| Crystal | Space group | Functional | Remark | Mean electron mass [m_e] |
|---|---|---|---|---|
| Al2SrS4 | I422 | LMBJ | - | 0.56 |
| MoMgSrBaO6 | F-43m | MS0 | - | 1.13 |
| IrRbAgKH6 | F-43m | MS1 | - | 0.75 |
| ZnCdMgO3 | Imm2 | PBEsol | - | 0.18 |
| CsRbTe | P4/nmm | TASK | - | 0.55 |
| CdCaSi2N4 | I-4 | PBEsol+U | - | 0.34 |
| Ca2ScTaO6 | I4/m | BEEF-vdW | - | 0.93 |
| AlScLa2O6 | R-3 | r2SCAN | doubtful: two programs disagree under PBEsol | 2.84 |
| Al5Ga2P4As3 | R3m | PBEsol | - | 0.34 |
| Al3BN2P2 | P-4m2 | PBEsol | doubtful: the gap is so narrow that the bands may be inverted | 0.37 |
| YSc5N6 | P2/m | rMS-RPBEl | doubtful: the gap is so narrow that the bands may be inverted | 0.21 |
| MgZn5O6 | P-3m1 | mBEEF | doubtful: the cell isn't fully relaxed | 0.24 |
| HfSiC2 | P3m1 | PBEsol | - | 0.34 |
| Ca3SbBr3 | Pm-3m | r2SCAN | - | 0.42 |
| Hf4SnS6Se4 | P3m1 | r²SCAN+D3(BJ)-ATM | - | 0.54 |
| GaCdPSe | R3m | r2SCAN | - | 0.09 |
| CsSnH2Br | Cm | HISS | - | 0.51 |
| HgCd2MgSe4 | P3m1 | HISS+SOC | - | 0.12 |
| CuLuOS | Cmme | AM05 | - | 0.58 |
| Sn2Zn2As3Sb | C2 | HISS | - | 0.06 |
| GaIn4P4As | Imm2 | SOGGA | - | 0.05 |
| AlInSc3N5 | Imm2 | r²SCAN+SOC | doubtful | 0.63 |
| Zn2Mg2BeTe5 | R3m | HSE06 | - | 0.16 |
| MgZn3Se4 | Pm | PBEsol+U | - | 0.13 |
| PdO2 | P63mc | rev-vdW-DF2 | - | 0.77 |
| Bi2Sr2Ba | P-3m1 | PBEsol+D3 | doubtful: it relaxed to a cell whose proportions differ from the given one's by over 8% | 0.10 |
| Bi2Sr2Ba2O | I4/mmm | AM05 | - | 0.17 |
| ZnCd2MgSe4 | Amm2 | PBEsol | - | 0.09 |
| Bi2InO4F | C2/m | PBEsol | - | 0.47 |
| Ag2BeGeS4 | I-4 | HSE06 | - | 0.24 |
| Ba2GaTaO6 | Fm-3m | mBJ | - | 1.38 |
| TaAl2LiO6 | Pnnm | LDA | - | 1.45 |